Simulation summary

Formula, Functional, Remark, Electron barrier [eV], Hole barrier [eV]
amorphous AlPO4 on monolayer MoS2, r²SCAN with hybrid band edges, a learned potential made the glass; this method failed its lab check, 3.181, 3.795